With RPBE//r2SCAN+rVV10, we obtain for the reaction O-Ge(OEt)3* + Se(SiMe3)2 → O-Ge(OEt)2(Se(SiMe3))* + SiMe3(OEt) (ligand swap with a co-reactant; following O-H* + Ge(OEt)4 → O-Ge(OEt)3* + EtOH; the grafted Ge is bonded to one O of the surface) on α-cristobalite SiO2(101) with 4.9 single silanols per nm² (1.63 nm² cell) (remark: not checked against measurements) an adsorption energy before reaction (negative if bound) of 0.39 eV, a reaction energy (from the separated reactants to the separated products) of -0.56 eV, a reaction energy (from the separated reactants to the separated products, at the best site found) of -0.55 eV, a reaction energy (from the separated reactants to the adsorbed products, before desorption) of -0.10 eV and a desorption energy of the gaseous product of -0.47 eV.